Computed values

Ba5CaP3 (P31m) was studied in r2SCAN meta-GGA, where its energy of formation equals -1.02 eV/atom.